Calculated properties

crystal	case	method	remark	result
the aqueous cleavage of the Sn-O bond of Sn(OH)2F-OSn(OH)3 (a cluster model of SnO2) by acid hydrolysis with H3O⁺	3 further explicit waters, etchant at 1 mol/L, hydrolysis	ωB97M-V/C-PCM//B3LYP-D4	this method missed its lab check; the change with temperature is unreliable; the metal has fewer neighbors than in many solids, so may react far more easily than its film; the metal may hold too few waters; ωB97M-V's barriers on metals are below measured ones; forms with a further bridge, which can be much lower, were left out	log10 of the per-bond transition state theory rate in s⁻¹ at 80 °C in 1 M etchant 5.5; log10 of the per-bond transition state theory rate in s⁻¹ at 160 °C in 1 M etchant 6.8
the aqueous oxidation of the Si-Ge bond of Si(GeH3)F2-GeH3 (a cluster model of SiGe) by HO2⁻	3 further explicit waters, etchant at 1 mol/L, multistep oxidation	LC-ωPBE-D3(BJ)/SMD//B3LYP-D4	this method missed its lab check; the change with temperature is unreliable; another path, with a much lower barrier, may be taken instead; ωB97M-V's barriers for Ge and SiGe are far above those from measured etch rates	log10 of the per-bond transition state theory rate in s⁻¹ at 80 °C in 1 M etchant 6.4
the aqueous cleavage of the Sn-O bond of Sn(OH)3-OSn(OH)3 (a cluster model of SnO2) by HO2⁻ (keeping its O-O bond)	3 further explicit waters, etchant at 1 mol/L, a path on which the metal first binds the new group	PBE0-D3(BJ)/SMD//B3LYP-D4	this method missed its lab check; the change with temperature is unreliable; the metal has fewer neighbors than in many solids, so may react far more easily than its film; the metal may hold too few waters; ωB97M-V's barriers on metals are below measured ones; forms with a further bridge, which can be much lower, were left out	log10 of the per-bond transition state theory rate in s⁻¹ at 80 °C in 1 M etchant 7.5
Si–Si bond cleavage in SiH(SiH3)2-SiH3 (a cluster model of silicon) via acid hydrolysis with aqueous H3O⁺	1 M etchant, +3 explicit H2O, direct reaction, no adduct formed	ωB97M-V/C-PCM//B3LYP-D4	this method missed its lab check; the change with temperature is unreliable; probably too high, as the hydronium must stay beside the bond	log10 of the per-bond transition state theory rate in s⁻¹ at 80 °C in 1 M etchant -18.4; log10 of the per-bond transition state theory rate in s⁻¹ at 160 °C in 1 M etchant -14.5
the aqueous cleavage of the Si-O bond of Si(CH3)2(OH)-OSiH3 (a cluster model of a low-k organosilicate) by HF with H3O⁺	3 further explicit waters, etchant at 1 mol/L, its parts already together, direct path with no adduct	LC-ωPBE-D3(BJ)/SMD//B3LYP-D4	this method missed its lab check; the change with temperature is unreliable	per-bond log10 TST rate (rate in s⁻¹) for 1 M preassociated etchant at T = 80 °C -1.2
rupture of the Si–N linkage upon H2F3⁻ attack on Si(NHSiH3)3–NH2 (a molecular model of silicon nitride) in aqueous media	3 added explicit waters, c(etchant) = 1 mol/L, along the associative path	PBE0-D3(BJ)/SMD//B3LYP-D4	this method missed its lab check; the change with temperature is unreliable; ωB97M-V's Si-N barriers are far below those from measured etch rates	log10 of the per-bond transition state theory rate in s⁻¹ at 80 °C in 1 M etchant 7.1
Si(CH3)(OH)2-OSiH3 + H2O reaction (aqueous, HF-assisted, Si-O cleavage, low-k OSG cluster model)	1 M etchant, +3 explicit H2O, direct reaction, no adduct formed	r2SCAN-D4/SMD//B3LYP-D4	this method missed its lab check; the change with temperature is unreliable	log10 of the per-bond transition state theory rate in s⁻¹ at 80 °C in 1 M etchant -1.2
aqueous-phase Si–O bond scission in the SiO2 cluster model SiF3-OSi(OH)3 by HF in the presence of HCl	explicit solvation by 3 extra waters, 1 molar etchant in preassociated form, associative channel	LC-ωPBE-D3(BJ)/SMD//B3LYP-D4	this method missed its lab check; the change with temperature is unreliable	per-bond log10 TST rate (rate in s⁻¹) for 1 M preassociated etchant at T = 80 °C 6.1